{"compound": "(100)-oriented Mn1 Ni5 surface", "space_group": "#65", "system": "7.0 Å film", "method": "vdW-DF2", "WF [eV]": 5.05}
{"compound": "MgZnGa2Al2O8", "space_group": "Imm2", "method": "GW (G0W0@HSE06)", "calculated electronic band gap [eV]": 6.44}
{"compound": "zinc-blende GaSb", "space_group": "F-43m", "system": "Ni substituting for Ga, 1 in 16", "method": "hybrid DFT (HSE06)", "remark": "doubtful: the k-mesh, or the interpolation on it, may be too coarse", "net μ_spin per cell [μ_B]": 1}
{"compound": "(100)-oriented C5 Hf4 Nb1 surface", "space_group": "#87", "system": "14.5 Å film", "method": "r²SCAN+SOC", "density of states within about 0.2 eV of the Fermi energy [states/eV per atom]": 0.192}
{"compound": "Ge2 Mo1 Zr2", "space_group": "#127", "method": "DFT (r2SCAN)", "unit-cell edge length a [angstrom]": 6.827, "lattice parameter c [angstrom]": 3.832}
{"compound": "(001)-oriented Mg2 Pd4 Sn3 surface", "space_group": "#12", "system": "9.1 Å film", "method": "hybrid DFT (HSE06)", "calculated electronic band gap [eV]": 0.00}
{"compound": "Au4 Rh1 Y5", "space_group": "#123", "system": "neutral Y_Au defect (8-fold site), 40-atom cell", "method": "DFT-PBEsol", "density of states within about 0.4 eV of the Fermi energy [states/eV per atom]": 0.770}
{"compound": "C3 Hf4 N2 Ta1", "space_group": "#8", "system": "neutral Vac_Hf defect (site 2 of 4), 30-atom cell, from the pure elements", "method": "PET-OMat-S (machine-learned potential)", "E_f [eV]": 5.11}
{"compound": "Hf2 S10 Sn1 Zr2", "space_group": "#12", "method": "r²SCAN+D3(BJ)", "unit-cell edge length a [angstrom]": 31.75, "cell length b [angstrom]": 3.648, "lattice parameter c [angstrom]": 5.890, "crystal density [g/cm^3]": 4.765, "average nearest-neighbor distance ⟨dNN⟩ [angstrom]": 2.536, "conventional unit cell angle β [degrees]": 90.58}
{"compound": "Sr4 Zn1", "space_group": "#139", "method": "DFT (r2SCAN)", "V/N [Å³ per atom]": 44.7}
{"compound": "Mn1 Ni1 O8 Se2", "space_group": "#164", "system": "neutral Vac_Se defect, 36-atom cell, from the pure elements", "method": "hybrid DFT (HSE06)", "remark": "not the ground state; doubtful: it includes the strain energy of another functional's geometry", "E_f [eV]": 9.82}
{"compound": "Ge1 Hf2", "space_group": "#140", "method": "r²SCAN+rVV10", "density of states within about 0.4 eV of the Fermi energy [states/eV per atom]": 0.383}
{"compound": "C1 Cu1 N1 S1", "space_group": "#186", "system": "vanadium substituting for Cu, 1 in 8", "method": "DFT (r2SCAN)", "net μ_spin per cell [μ_B]": 4.002, "largest atomic spin magnetic moment [μ_B]": 2.797}
{"compound": "(010)-oriented Ca2 O4 V1 surface", "space_group": "#55", "system": "9.2 Å film", "method": "hybrid DFT (HSE06)", "surface energy γ [J/m²]": 1.34}
{"compound": "(100)-oriented Ru1 Ta4 surface", "space_group": "#87", "system": "3.6 Å film", "method": "hybrid DFT (HSE06)", "calculated electronic band gap [eV]": 0.00}
{"compound": "Ag1 Ba4 Zn1", "space_group": "#123", "system": "Pd_Ag defect, 25% Pd", "method": "optB88-vdW", "density of states within about 0.4 eV of the Fermi energy [states/eV per atom]": 1.047}
{"compound": "BaPtZn3", "space_group": "I4mm", "system": "neutral Pt vacancy, 25-atom cell", "method": "DFT (LDA)", "density of states within about 0.4 eV of the Fermi energy [states/eV per atom]": 0.510}
{"compound": "Al8 As7 Sb1", "space_group": "#8", "system": "Pb_Al defect (site 5 of 8), 1 in 16", "method": "BEEF-vdW", "calculated widest band gap in the vicinity of the Fermi level [eV]": 0.351, "calculated HOMO-LUMO gap [eV]": 0.000}
{"compound": "orthorhombic KMnF₃", "space_group": "#62", "method": "optB88-vdW", "remark": "not the ground state", "calculated widest band gap in the vicinity of the Fermi level [eV]": 1.547, "calculated HOMO-LUMO gap [eV]": 1.547}
{"compound": "Al2BAs3", "space_group": "Imm2", "system": "neutral As vacancy (next to 1 B), 30-atom cell, from the pure elements", "method": "MS1", "remark": "doubtful: it includes the strain energy of another functional's geometry", "E_f [eV]": 3.58}
{"compound": "Cu1 Te3 Ti1 Tl1", "space_group": "#11", "method": "hybrid DFT (HSE06)", "remark": "doubtful: it includes the strain energy of another functional's geometry", "E_form [eV/atom]": -0.59}
{"compound": "VMo3Ga2C2", "space_group": "P3m1", "system": "neutral Mo vacancy (site 2 of 3), 32-atom cell, from the pure elements", "method": "SCAN", "remark": "doubtful: it includes the strain energy of another functional's geometry", "E_f [eV]": 1.08}
{"compound": "Mn3 Nb1 Ti2", "space_group": "#123", "method": "PBEsol+DMFT", "largest long-lived d-shell local moment in the paramagnetic state [μ_B]": 1.183, "largest instantaneous d-shell magnetic moment [μ_B]": 2.322}
{"compound": "(100)-oriented Al2 Ni2 Sc1 surface", "space_group": "#129", "system": "3.8 Å film", "method": "r²SCAN-L", "WF [eV]": 3.93}